Simulation summary

Within PET-MAD-S 1.6 (machine-learned potential), Ca1 Cl4 Sr1 (P4/nmm) ((2,2) superlattice) is found to have a G_Hill of 13.15 GPa, an aggregate Young's modulus Y (VRH) of 35.73 GPa, a polycrystalline Poisson's ratio ν (Hill average) of 0.359, a longitudinal acoustic velocity (polycrystalline average) of 4.624 km s⁻¹, an aggregate shear-wave velocity VS of 2.171 km s⁻¹ and a Debye temperature ΘD from the average sound velocity of 243.3 K.

Within PET-OMAD-S (machine-learned potential), AgCu8 (I4/mmm) is found to have a G_Hill of 47.65 GPa, an aggregate Young's modulus Y (VRH) of 129.0 GPa, an elastic constant C11 of 219.4 GPa, an elastic constant C12 of 88.55 GPa, an elastic constant C13 of 135.8 GPa and an elastic constant C33 of 164.4 GPa.

Within PET-OMat-S (machine-learned potential), Ni1 Ta2 V3 (R3̄m) is found to have a G_Hill of 70.00 GPa, an aggregate Young's modulus Y (VRH) of 186.6 GPa, an elastic constant C11 of 263.9 GPa, an elastic constant C12 of 131.8 GPa, an elastic constant C13 of 147.2 GPa and an elastic constant C33 of 304.2 GPa.

Ag1 Cd1 Cu1 S4 Sn1 (I4̄) was studied in PBEsol, where its G_Hill equals 20.22 GPa, its aggregate Young's modulus Y (VRH) equals 55.23 GPa, its elastic constant C11 equals 85.45 GPa, its elastic constant C12 equals 62.92 GPa, its elastic constant C13 equals 59.66 GPa and its elastic constant C33 equals 81.53 GPa.

Within MACE-MPA-0 (machine-learned potential), Al1 Cu1 Ni1 Zr1 (F4̄3m) is found to have a G_Hill of 49.70 GPa, an aggregate Young's modulus Y (VRH) of 133.7 GPa, an elastic constant C11 of 189.8 GPa, an elastic constant C12 of 120.6 GPa, an elastic constant C44 of 63.38 GPa and a polycrystalline Poisson's ratio ν (Hill average) of 0.345.

Mg2AgPtSb2 (P-4m2) was studied in PET-OMAD-S (machine-learned potential), where its G_Hill equals 27.87 GPa, its aggregate Young's modulus Y (VRH) equals 74.05 GPa, its Γ-point frequency of the computational cell's topmost phonon branch equals 245.7 cm-1, its mixing enthalpy with respect to F4̄3m MgPtSb and F4̄3m MgAgSb equals 0.568 meV per atom, its polycrystalline Poisson's ratio ν (Hill average) equals 0.328 and its longitudinal acoustic velocity (polycrystalline average) equals 3.780 km s⁻¹.

Within PET-OMat-S (machine-learned potential), Al1 B2 In1 P4 (Pm) is found to have a G_Hill of 56.18 GPa, an aggregate Young's modulus Y (VRH) of 139.8 GPa, a polycrystalline Poisson's ratio ν (Hill average) of 0.244, a Vickers hardness HV from an empirical formula of 8.483 GPa, a longitudinal acoustic velocity (polycrystalline average) of 6.914 km s⁻¹ and an aggregate shear-wave velocity VS of 4.022 km s⁻¹.

Be1 Cd4 Mg1 Se5 Te1 (Cm) was studied in PET-OMat-S (machine-learned potential), where its G_Hill equals 16.59 GPa, its aggregate Young's modulus Y (VRH) equals 44.33 GPa, its polycrystalline Poisson's ratio ν (Hill average) equals 0.336, its longitudinal acoustic velocity (polycrystalline average) equals 3.687 km s⁻¹, its aggregate shear-wave velocity VS equals 1.832 km s⁻¹ and its Debye temperature ΘD from the average sound velocity equals 201.2 K.

chalcopyrite CuGaSe2 (I-42d) (at 2 GPa) was studied in PET-OMAD-S (machine-learned potential), where its G_Hill equals 27.08 GPa, its aggregate Young's modulus Y (VRH) equals 72.71 GPa, its elastic constant C11 equals 98.49 GPa, its elastic constant C12 equals 66.61 GPa, its elastic constant C13 equals 66.45 GPa and its elastic constant C33 equals 97.37 GPa.

Within PBEsol, In3AlAsSb3 (Pm) is found to have a G_Hill of 22.71 GPa, an aggregate Young's modulus Y (VRH) of 58.80 GPa, a polycrystalline Poisson's ratio ν (Hill average) of 0.294, a Vickers hardness HV from an empirical formula of 3.430 GPa, a longitudinal acoustic velocity (polycrystalline average) of 3.818 km s⁻¹ and an aggregate shear-wave velocity VS of 2.061 km s⁻¹.

Cd1 Hf3 N4 (Pm3̄m) was studied in PET-MAD-S 1.6 (machine-learned potential), where its G_Hill equals 142.6 GPa, its aggregate Young's modulus Y (VRH) equals 356.4 GPa, its elastic constant C11 equals 483.2 GPa, its elastic constant C12 equals 114.0 GPa, its elastic constant C44 equals 119.9 GPa and its polycrystalline Poisson's ratio ν (Hill average) equals 0.249.

Within PET-MAD-S 1.6 (machine-learned potential), NbV4Ge (Cmmm) is found to have a G_Hill of 52.16 GPa, an aggregate Young's modulus Y (VRH) of 142.6 GPa, a Γ-point frequency of the computational cell's topmost phonon branch of 294.7 cm-1, a mixing enthalpy with respect to Cmmm V₅Ge and Cmmm Nb₅Ge of 57.71 meV per atom, a polycrystalline Poisson's ratio ν (Hill average) of 0.367 and a longitudinal acoustic velocity (polycrystalline average) of 5.909 km s⁻¹.